Computed values

Compound  Symmetry  System  Method  Remark  Result
Au1 Ca1 Ga1 Zn2  Fmm2  -  HSE06  -  density of states within about 0.4 eV of the Fermi energy 0.393 states/eV per atom; Hill-averaged shear modulus G_H 16.82 GPa; Young's modulus (Voigt–Reuss–Hill average) 46.42 GPa; Voigt-Reuss-Hill Poisson ratio ν_VRH 0.380; speed of sound (longitudinal, polycrystalline) 3.470 km/s; S-wave velocity of the polycrystalline material 1.525 km/s
1T-VS2  P-3m1  Sn substituting for V, 1 in 9  r²SCAN+D3(BJ)  -  density of states within about 0.4 eV of the Fermi energy 0.382 states/eV per atom; near-E_F spin polarization 69.32 %; maximum local spin moment 1.535 Bohr magnetons
Co7 Ti1  Fm3̄m  neutral missing Co atom (VCo) (next to 12 Co), 32-atom cell  r²SCAN+rVV10  doubtful  density of states within about 0.4 eV of the Fermi energy 0.622 states/eV per atom; near-E_F spin polarization -63.33 %; M_tot per cell 40.48 Bohr magnetons; maximum local spin moment 2.024 Bohr magnetons
Hf3 N6 Ti1 Zr2  P3̄m1  substitutional S impurity at the N site (SN) (site 2 of 3), 1 in 24  MS1  -  density of states within about 0.4 eV of the Fermi energy 0.310 states/eV per atom
Al4 Co1 Ni3  C2/m  substitutional Pt impurity at the Co site (PtCo), 1 in 4  PBEsol  -  density of states within about 0.4 eV of the Fermi energy 0.483 states/eV per atom; near-E_F spin polarization -2.79 %; M_tot per cell 1.552 Bohr magnetons; maximum local spin moment 0.471 Bohr magnetons
RhAl5  I4/mcm  neutral Al vacancy (2-fold site), 48-atom cell  r2SCAN  -  density of states within about 0.4 eV of the Fermi energy 0.329 states/eV per atom
1T-palladium ditelluride  -  substitutional Cu impurity at the Pd site (CuPd), 1 in 9  r2SCAN  -  density of states within about 0.4 eV of the Fermi energy 0.467 states/eV per atom
B11 TiCu  -  -  PBEsol  -  density of states within about 0.4 eV of the Fermi energy 0.600 states/eV per atom